First-principles data

tetragonal ScZr3Cu4 (110) surface [P4/mmm], 6.8 Å slab by r²SCAN -> surface energy 1.62 J/m2
trigonal HfSnSe4 [P-3m1] by HSEsol -> calculated widest gap near the Fermi level 1.057 eV, calculated gap between filled and empty levels 1.057 eV
Y2Pd2Al [P4/mbm], (100) surface, 11.1 Å film by GGA-PBEsol -> calculated band gap 0.00 eV
trigonal SrCaAg2As2 (11-20) surface [P-3m1], 8.9 Å slab by HSE -> calculated band gap 0.64 eV
hexagonal V2Ir3Pt3 [P-6m2], neutral iridium-on-platinum antisite, pure-element reservoirs, 24-atom supercell by GGA-PBEsol -> formation energy -0.21 eV
orthorhombic IrGe (110) surface [Pnma], 9.0 Å slab by MS0 (remark: doubtful: it includes the strain energy of another functional's geometry) -> surface energy 2.04 J/m2
tetragonal BaZrIr (100) surface [P4/nmm], 11.7 Å slab by r2SCAN+SOC -> surface energy 1.07 J/m2
rhombohedral Ba6IrPt [R-3] by GGA-PBEsol -> density of states within about 0.2 eV of the Fermi level 0.938 states/eV per atom
tetragonal Ir5Pd [P4/mmm] by r²SCAN -> calculated band gap 0.00 eV
NiCuC4N4, neutral vacancy on the carbon sublattice in a sheet, 20-atom supercell by GGA-PBEsol -> electron affinity 5.92 eV
double perovskite Sr2AlNbO6, tantalum substitutional on niobium, 1/4 substitution by MS1 (remark: doubtful: it includes the strain energy of another functional's geometry) -> substitution energy -0.42 eV
Au5Ag [P4/mmm] by r2SCAN+rVV10 -> density of states within about 0.4 eV of the Fermi level 0.279 states/eV per atom
tetragonal Cu2ZnSnS4 [I-42m] by B3LYP -> calculated widest gap near the Fermi level 1.392 eV, calculated gap between filled and empty levels 1.392 eV
orthorhombic Pb5S4Te [Immm], neutral vacancy on the sulfur sublattice (site 2 of 2), pure-element reservoirs, 30-atom supercell by BEEF-vdW (remark: doubtful: it includes the strain energy of another functional's geometry) -> formation energy 2.20 eV
monoclinic InSb3Se6 [P21/m] by GGA-PBEsol (remark: without LO-TO splitting) -> highest zone-center phonon 207 cm-1
rhombohedral Ce2Fe12Co5 [R-3m], neutral cerium-on-cobalt antisite (10-fold site), pure-element reservoirs, 38-atom supercell by GGA-PBEsol (remark: doubtful) -> formation energy 1.33 eV